{"formula": "Eu2Cu(SO4)2(OH)4", "sg": "P21/c", "xc": "r2SCAN+U", "magnitude of the S quadrupole coupling constant [MHz]": 4.34, "S NQR frequency ν_NQR (highest line) [MHz]": 2.41}
{"formula": "Sc3Ru3GeAs2", "sg": "P-62m", "xc": "r2SCAN", "ħω_p [eV]": 3.71, "√⟨v_F²⟩ [×10⁵ m/s]": 5.68, "interconnect figure of merit ρλ [×10⁻¹⁶ Ω m²]": 21.2, "minimum plasma energy ħω_p [eV]": 1.19, "maximum plasma frequency [eV]": 6.20, "resistivity × MFP along the best axis [×10⁻¹⁶ Ω m²]": 7.83}
{"formula": "La2RuPt3Ge4", "sg": "P-4m2", "xc": "r2SCAN", "shortest Pt–Ge distance [angstrom]": 2.52, "shortest Ru–Ge distance [angstrom]": 2.52, "shortest La–Pt distance [angstrom]": 3.28}
{"formula": "YAu2Zn3", "sg": "P6/mmm", "xc": "r2SCAN", "L* value": 75, "color coordinate a*": 6, "b*": 3, "CIELAB chroma": 7}